Computed values

a-InGaZnO₄ model prepared by cooling at 270 K/ps, O atom (bonded to 1 Ga and 2 Zn at 1.81 to 2.02 Å), undefected host, quenched structure no. 5 by HSE06 on r²SCAN geometries (remark: such values missed their lab check; a learned potential made the glass) => C_Q (e²qQ/h) of ¹⁷O 4.49 MHz